tetragonal MgAg$_{2}$SiSe$_{4}$ (#121) / DFT-PBEsol (remark: without LO-TO splitting) / highest-frequency Γ mode without LO–TO splitting 406 cm-1
orthorhombic Ga$_{5}$N$_{4}$As (#44) / HISS / mean atomic volume 12.9 Å3/atom
cubic Hf$_{3}$ZrC (#221) / DFT-r2SCAN / v$_{L}$ (polycrystal) 4.471 km/s / transverse acoustic velocity v$_{T}$ in polycrystalline form 2.317 km/s / elastic Debye temperature θ$_{D}$ 289.5 K
hexagonal Be$_{3}$N$_{2}$ (#194) / DFT-r2SCAN (remark: without LO-TO splitting) / highest-frequency Γ mode without LO–TO splitting 1124 cm-1
trigonal InAl$_{5}$P$_{3}$N$_{3}$ (#156) / PET-MAD-S 1.6 (machine-learned potential) / Voigt–Reuss–Hill shear modulus 54.28 GPa / VRH Young's modulus 139.8 GPa / stiffness matrix element C11 178.0 GPa / stiffness matrix element C12 59.20 GPa / stiffness matrix element C13 68.13 GPa / stiffness matrix element C33 256.0 GPa
orthorhombic La$_{3}$Y$_{3}$Zn$_{3}$AlIn$_{2}$ (#44) / DFT-PBEsol (remark: without LO-TO splitting) / highest-frequency Γ mode without LO–TO splitting 237 cm-1
tetragonal Ir$_{2}$InCd (#123) / AM05 / DOS near E$_{F}$ (about ±0.2 eV) 0.286 states/eV per atom / ⟨v$_{F}$⟩ 7.997 10⁵ m/s
Li5AuCu4 (Cmmm) / DFT-HSE06 / mean atomic volume 13.8 Å3/atom
rhombohedral Sc$_{2}$TiN$_{2}$ (#166), in the Sc$_{2}$ZrN$_{2}$ lattice / HSE03+SOC / DOS near E$_{F}$ (about ±0.2 eV) 0.370 states/eV per atom
monoclinic Ba$_{3}$Pb$_{2}$SnS$_{6}$ (#5) / DFT-HSE06 / calculated smallest valence-to-conduction band gap at the same k-point 2.577 eV
trigonal CsScGeBr$_{6}$ (#149) / AM05 / mean electronic dielectric constant ε$_{∞}$ 3.545 / isotropically averaged refractive index n(λ → ∞) 1.883 / birefringence (n$_{e}$ − n$_{o}$) -0.303
triclinic Ga$_{6}$N$_{2}$Sb$_{3}$As (#1) / DFT-PBEsol / DOS near E$_{F}$ (about ±0.4 eV) 0.129 states/eV per atom / Voigt–Reuss–Hill shear modulus 38.72 GPa / VRH Young's modulus 98.56 GPa / Γ-point frequency of the computational cell's topmost phonon branch 583.5 cm-1 / Ga$_{3}$NAs$_{2}$–Ga$_{3}$NSb$_{2}$ mixing energy (Imm2 endmembers as reference) 13.91 meV atom⁻¹ / ν$_{VRH}$ 0.273